Calculations on a (100)-oriented Ru2Ni3Al5 surface [No. 65] (4.1 Å thick) with hybrid DFT (HSE06) yield a density of electronic states g(E) within roughly 0.2 eV on either side of the Fermi level of 0.532 states/eV per atom. With PET-OMAD-S (machine-learned potential), we obtain for a (110)-oriented Ti2NbIn surface [No. 225] (6.9 Å thick) a γ_surf of 1.78 J/m2. With DFT (PBEsol), we obtain for a neutral Mn-on-Cl antisite defect (site 2 of 2) in Na2PbMnCl6 [No. 146] (30-atom simulation cell, with respect to the elemental phases) an E_f of 5.64 eV. With SevenNet-0 (machine-learned potential), we obtain for a C atom occupying a N lattice site (site 4 of 4) in TaNb2N3 [No. 164] (on 1 of 24 sublattice sites) a ΔE_sub of 0.14 eV. Calculations on Cd2ZnHg5S2Te6 [Cm] with DFT (r2SCAN) yield an average nearest-neighbor distance around Hg (CN = 4) of 2.797 Å and an average nearest-neighbor distance around Zn (CN = 4) of 2.598 Å. Calculations on Y6GaSn2 [No. 189] with SevenNet-l3i5 (machine-learned potential) yield a formation energy from the elements of -0.60 eV atom⁻¹. With DFT (r2SCAN), we obtain for AuAg3 [I4/mmm] an a-axis lattice constant of 4.108 Å and a c-axis lattice parameter of 8.218 Å. Calculations on LaPt3Al2 [No. 191] with DFT (PBEsol) yield a density of electronic states g(E) within roughly 0.4 eV on either side of the Fermi level of 0.380 states/eV per atom. Calculations on ordered Hf1.5Zr0.5NiGeSi [No. 8] with DFT (r2SCAN) yield a density of 9.847 g/cm3, an average distance from each atom to its closest neighbor of 2.472 Å, an a-axis lattice constant of 9.747 Å, a b-axis length of 3.885 Å, a c-axis lattice parameter of 9.539 Å and a β angle of the conventional unit cell of 118.0 °. Calculations on W3CrB4 [Imm2] with DFT (r2SCAN) yield a theoretical band gap of 0.00 eV. With DFT (r2SCAN), we obtain for Co substituting for Cu in Ag2CuVTe4 [P-42m] (1 in 4) a ΔE_sub of 0.32 eV. Calculations on a neutral Pd monovacancy (next to 4 Cu, 4 Pd and 4 Sn) in Pd4Cu3Sn2 [No. 12] (36-atom host supercell) with DFT (PBEsol) yield a density of electronic states g(E) within roughly 0.4 eV on either side of the Fermi level of 0.350 states/eV per atom. With DFT (PBEsol), we obtain for a Ge atom occupying a Cr lattice site in CrIr3 [No. 221] (on 1 of 8 sublattice sites) a ΔE_sub of 0.71 eV. With B3LYP, we obtain for CdSn5TeS5 [No. 8] a theoretical band gap of 1.60 eV. Calculations on a Pd atom occupying an Al lattice site in Ti5Al2C3 [No. 166] (on 1 of 8 sublattice sites) with rev-vdW-DF2 yield a density of electronic states g(E) within roughly 0.4 eV on either side of the Fermi level of 0.441 states/eV per atom. Calculations on a neutral Se interstitial in Zr2SnPtSe8 [No. 156] (36-atom host supercell) with r2SCAN+D3(BJ) yield a theoretical energy separation between the highest filled and lowest empty states of 0.072 eV.